Computed values

optB86b-vdW predicts that In2Al2BiAs3 (P3m1, trigonal) has a density of 5.34 g/cm3, an energy relative to the most stable decomposition products of 122 meV/atom and an electronic density of states at the Fermi level N(E_F) of 0.18 per eV per atom.

r²SCAN gives Hf6Co8Be15 (Fm-3m, cubic) a density of 8.57 g/cm3, an energy relative to the most stable decomposition products of 43 meV/atom, a cohesion energy of 4.86 eV per atom and an electronic density of states at the Fermi level N(E_F) of 0.42 per eV per atom.

r2SCAN+rVV10 predicts that ScF2 (P-3m1) has a density of 3.43 g/cm3, an energy relative to the most stable decomposition products of 362 meV/atom, a cohesion energy of 5.44 eV per atom and an electronic density of states at the Fermi level N(E_F) of 0.16 per eV per atom.

r²SCAN predicts that Ca2AuSb (Fm-3m) has a density of 6.30 g/cm3, an energy relative to the most stable decomposition products of 24 meV/atom and a cohesion energy of 3.55 eV per atom.

rev-vdW-DF2 predicts that δ-zinc(II) chloride has a density of 3.06 g/cm3 and an energy relative to the most stable decomposition products of 5 meV/atom. As measured, ZnCl2 (Pna21) has a density of 2.98 g/cm³ (δ, calculated from lattice parameters).

r²SCAN gives Li2CuP (P6_3/mmc, hexagonal) a density of 3.37 g/cm3, an energy relative to the most stable decomposition products of -56 meV/atom, a cohesion energy of 3.24 eV per atom and an electronic density of states at the Fermi level N(E_F) of 0.09 per eV per atom.

r2SCAN+D4 gives Ar2Hg (P-3m1, trigonal) a density of 4.40 g/cm3 and an energy relative to the most stable decomposition products of 83 meV/atom.

r²SCAN gives BaZn2P2 (I4/mmm, tetragonal) a density of 5.15 g/cm3, an energy relative to the most stable decomposition products of 25 meV/atom and a cohesion energy of 3.17 eV per atom.

r²SCAN predicts that Cs2SnBiAs (Ima2, orthorhombic) has a density of 4.84 g/cm3, an energy relative to the most stable decomposition products of 19 meV/atom and a cohesion energy of 2.45 eV per atom.

HSE06 gives NaSr2As (R-3m, rhombohedral) a density of 2.67 g/cm3.

r²SCAN gives Mg2Hg2Al (P3, trigonal) (treated as non-magnetic) a density of 7.87 g/cm3, a cohesion energy of 1.72 eV per atom and an electronic density of states at the Fermi level N(E_F) of 0.33 per eV per atom.

r²SCAN gives ScMgGe (Pnma, orthorhombic) a density of 4.02 g/cm3, an energy relative to the most stable decomposition products of 33 meV/atom, a cohesion energy of 3.81 eV per atom and an electronic density of states at the Fermi level N(E_F) of 0.53 per eV per atom.